First-principles data

formula; symmetry; functional; remark; energy relative to the composition-weighted average of La2Pd4AgGa3 and La2Pt4AgGa3 in their P-4m2 forms [meV atom⁻¹]
La2Pd3PtAgGa3; Cm; mBEEF; doubtful: it includes the strain energy of another functional's geometry; -4.664